Simulation summary

GaScO$_{3}$ (No. 63) (on the lattice of GaAlO3) was studied in HSE, where its calculated bandgap energy equals 4.89 eV. Cs$_{3}$RhClF$_{5}$ (No. 8) was studied in PET-MAD-S 1.6 (machine-learned potential) (remark: without LO-TO splitting), where its highest Γ-point phonon frequency equals 486 1/cm. V$_{2}$Rh$_{2}$In (No. 139) was studied in GGA-PBEsol, where its formation energy equals -0.37 eV/atom. Within HSE, R-Nb2O5 (C2/m) (+2.4% uniaxial strain along [001], other dimensions held) is found to have a calculated smallest valence-to-conduction band gap at the same k-point of 4.579 eV, an elastic strain energy of 4.387 meV atom⁻¹ and an applied uniaxial stress (σ > 0 for tension) of 4.204 GPa. When unstrained Nb2O5 (orthorhombic, Pbam) is measured, the band gap is 3.5 eV.